{"formula": "Ba2IrO4", "sg": "I4/mmm", "case": "-1% biaxial strain in the (110) plane", "xc": "GGA-PBEsol", "electronic density of states near the Fermi level (within about 0.2 eV) [states/eV per atom]": 0.506, "strain energy [meV atom⁻¹]": 2.081, "mean in-plane normal stress in the tension-positive convention [GPa]": -2.310}
{"formula": "cubic PdAuIn2", "sg": "Fm-3m", "xc": "LDA (VWN)", "electronic density of states near the Fermi level (within about 0.2 eV) [states/eV per atom]": 0.271, "average Fermi velocity [10⁵ m/s]": 10.22}
{"formula": "trigonal Ni2AlSi2", "sg": "P-3m1", "xc": "OFR2", "electronic density of states near the Fermi level (within about 0.2 eV) [states/eV per atom]": 0.259}
{"formula": "gamma-titanium aluminide", "sg": "P4/mmm", "xc": "BEEF-vdW", "electronic density of states near the Fermi level (within about 0.2 eV) [states/eV per atom]": 0.933, "average Fermi velocity [10⁵ m/s]": 3.562}
{"formula": "tetragonal Mg2Pt4Pd2B", "sg": "I4/mmm", "xc": "GGA-PBEsol", "electronic density of states near the Fermi level (within about 0.2 eV) [states/eV per atom]": 0.516, "VRH shear modulus G [GPa]": 65.42, "aggregate Young's modulus Y (VRH) [GPa]": 176.2, "single-crystal elastic constant C11 [GPa]": 322.1, "single-crystal elastic constant C12 [GPa]": 133.6, "single-crystal elastic constant C13 [GPa]": 142.1}
{"formula": "tetragonal LaOsSi3", "sg": "I4mm", "xc": "mBEEF", "electronic density of states near the Fermi level (within about 0.2 eV) [states/eV per atom]": 0.360}
{"formula": "tetragonal Zr3NbAg2", "sg": "P4/mmm", "case": "on the lattice of Zr3NbPd2", "xc": "GGA-PBEsol", "electronic density of states near the Fermi level (within about 0.2 eV) [states/eV per atom]": 1.085, "free-carrier plasma energy averaged over all directions [eV]": 3.941, "ωp (basal plane) [eV]": 4.237, "ħω_p,c [eV]": 3.270, "ρ0λ averaged over transport directions [10⁻¹⁶ Ω m²]": 11.19, "in-plane ρλ product [10⁻¹⁶ Ω m²]": 9.739}
{"formula": "tetragonal BaAgAl3", "sg": "I4mm", "xc": "MS1", "electronic density of states near the Fermi level (within about 0.2 eV) [states/eV per atom]": 0.440}
{"formula": "orthorhombic SrCaPt2Ge6", "sg": "Amm2", "case": "on the lattice of BaSrPt2Ge6", "xc": "PBEsol+U+SOC", "electronic density of states near the Fermi level (within about 0.2 eV) [states/eV per atom]": 0.317}
{"formula": "triclinic zinc monoarsenide (ZnAs)", "sg": "P-1", "xc": "GGA-PBEsol", "electronic density of states near the Fermi level (within about 0.2 eV) [states/eV per atom]": 0.078}
{"formula": "bcc potassium metal", "case": "+2% biaxial strain in the (001) plane", "xc": "HISS", "electronic density of states near the Fermi level (within about 0.2 eV) [states/eV per atom]": 0.674, "average Fermi velocity [10⁵ m/s]": 9.401}
{"formula": "NiSn", "sg": "P63/mmc", "case": "+1.5% uniaxial strain along [0001], other dimensions held", "xc": "r2SCAN+SOC", "electronic density of states near the Fermi level (within about 0.2 eV) [states/eV per atom]": 0.515, "average Fermi velocity [10⁵ m/s]": 7.119}
{"formula": "tetragonal YNiSi", "sg": "P4/nmm", "xc": "r2SCAN+rVV10", "electronic density of states near the Fermi level (within about 0.2 eV) [states/eV per atom]": 0.817}
{"formula": "tetragonal BaFeRhP2", "sg": "I-4m2", "case": "+0.5% uniaxial strain along [001]", "xc": "r²SCAN", "electronic density of states near the Fermi level (within about 0.2 eV) [states/eV per atom]": 0.365}
{"formula": "trigonal In2GaNSb2", "sg": "P3m1", "case": "+1.5% biaxial strain in the (11-20) plane", "xc": "GGA-PBEsol", "electronic density of states near the Fermi level (within about 0.2 eV) [states/eV per atom]": 0.240, "free-carrier plasma energy averaged over all directions [eV]": 2.190, "ρ0λ averaged over transport directions [10⁻¹⁶ Ω m²]": 53.03, "strain energy [meV atom⁻¹]": 3.377, "mean in-plane normal stress in the tension-positive convention [GPa]": 1.383}
{"formula": "rhombohedral Ti2IrN", "sg": "R-3m", "xc": "r2SCAN+SOC", "electronic density of states near the Fermi level (within about 0.2 eV) [states/eV per atom]": 0.680, "average Fermi velocity [10⁵ m/s]": 3.855}
{"formula": "hexagonal YCu2Al3", "sg": "P6/mmm", "case": "+3% shear strain between [0001] and [11-20]", "xc": "WC", "electronic density of states near the Fermi level (within about 0.2 eV) [states/eV per atom]": 0.269}
{"formula": "orthorhombic Ti2SiGe", "sg": "Cmmm", "xc": "LDA", "electronic density of states near the Fermi level (within about 0.2 eV) [states/eV per atom]": 0.635}
{"formula": "orthorhombic Ti3Ru", "sg": "Immm", "case": "+2% biaxial strain in the (001) plane", "xc": "r²SCAN", "electronic density of states near the Fermi level (within about 0.2 eV) [states/eV per atom]": 1.016, "average Fermi velocity [10⁵ m/s]": 2.666, "strain energy [meV atom⁻¹]": 10.76, "mean in-plane normal stress in the tension-positive convention [GPa]": 5.299}
{"formula": "trigonal Zr2Se", "sg": "P-3m1", "xc": "LDA", "electronic density of states near the Fermi level (within about 0.2 eV) [states/eV per atom]": 0.394, "average Fermi velocity [10⁵ m/s]": 3.262}
{"formula": "orthorhombic ScAu4In", "sg": "Cmmm", "xc": "optB86b-vdW", "electronic density of states near the Fermi level (within about 0.2 eV) [states/eV per atom]": 0.354}
{"formula": "AlBAsSb", "sg": "Pmm2", "case": "-1% biaxial strain in the (001) plane", "xc": "HSE", "electronic density of states near the Fermi level (within about 0.2 eV) [states/eV per atom]": 0.010}
{"formula": "TlPd5As", "sg": "P4/mmm", "xc": "optB86b-vdW", "electronic density of states near the Fermi level (within about 0.2 eV) [states/eV per atom]": 0.162}
{"formula": "hexagonal CaAg3B", "sg": "P-6m2", "case": "on the lattice of CaPt3B", "xc": "OFR2", "electronic density of states near the Fermi level (within about 0.2 eV) [states/eV per atom]": 0.415}
{"formula": "orthorhombic CSi4", "sg": "Imm2", "xc": "LDA", "electronic density of states near the Fermi level (within about 0.2 eV) [states/eV per atom]": 0.054}
{"formula": "trigonal IST (In3SbTe2)", "sg": "P-3m1", "xc": "r²SCAN", "electronic density of states near the Fermi level (within about 0.2 eV) [states/eV per atom]": 0.271, "free-carrier plasma energy averaged over all directions [eV]": 5.610, "ωp (basal plane) [eV]": 5.574, "ħω_p,c [eV]": 5.682, "ρ0λ averaged over transport directions [10⁻¹⁶ Ω m²]": 18.55, "in-plane ρλ product [10⁻¹⁶ Ω m²]": 18.58}
{"formula": "trigonal Zr3TiBi2Sb2", "sg": "P3m1", "xc": "r2SCAN-L", "electronic density of states near the Fermi level (within about 0.2 eV) [states/eV per atom]": 0.482}
{"formula": "tetragonal palladium(II) selenide (PdSe)", "sg": "P4_2/mmc", "case": "at 6 GPa", "xc": "r²SCAN", "electronic density of states near the Fermi level (within about 0.2 eV) [states/eV per atom]": 0.241, "average Fermi velocity [10⁵ m/s]": 2.780, "free-carrier plasma energy averaged over all directions [eV]": 1.521, "ωp (basal plane) [eV]": 1.317, "ħω_p,c [eV]": 1.865, "ρ0λ averaged over transport directions [10⁻¹⁶ Ω m²]": 72.00}
{"formula": "rhombohedral CaPdZnGa", "sg": "R3m", "xc": "r2SCAN+SOC", "electronic density of states near the Fermi level (within about 0.2 eV) [states/eV per atom]": 0.468, "average Fermi velocity [10⁵ m/s]": 6.373}
{"formula": "trigonal Sn2In2Te5", "sg": "P-3m1", "xc": "rVV10", "electronic density of states near the Fermi level (within about 0.2 eV) [states/eV per atom]": 0.303, "VRH shear modulus G [GPa]": 7.37, "aggregate Young's modulus Y (VRH) [GPa]": 20.65, "single-crystal elastic constant C11 [GPa]": 54.78, "single-crystal elastic constant C12 [GPa]": 28.54, "single-crystal elastic constant C13 [GPa]": 26.38}
{"formula": "VAu3", "sg": "P4/mmm", "xc": "r²SCAN", "remark": "not the ground state; doubtful", "electronic density of states near the Fermi level (within about 0.2 eV) [states/eV per atom]": 0.837, "average Fermi velocity [10⁵ m/s]": 4.012, "free-carrier plasma energy averaged over all directions [eV]": 5.564, "ωp (basal plane) [eV]": 6.120, "ħω_p,c [eV]": 4.239, "ρ0λ averaged over transport directions [10⁻¹⁶ Ω m²]": 8.344}
{"formula": "orthorhombic VWCN", "sg": "Amm2", "xc": "AM05", "electronic density of states near the Fermi level (within about 0.2 eV) [states/eV per atom]": 0.148}